Calculated properties

Al4TaTi (space group #38) | optB88-vdW | density of states within about 0.2 eV of the Fermi level: 0.397 states/eV per atom
Hf2CN(10-10) surface (space group #164), d_slab = 11.0 Å | LDA | density of states within about 0.2 eV of the Fermi level: 0.488 states/eV per atom
NbTa2C3(001) surface (space group #139), d_slab = 13.4 Å | PW91 | density of states within about 0.2 eV of the Fermi level: 0.290 states/eV per atom
Al2RhIr(110) surface (space group #123), d_slab = 8.4 Å | LDA | density of states within about 0.2 eV of the Fermi level: 0.434 states/eV per atom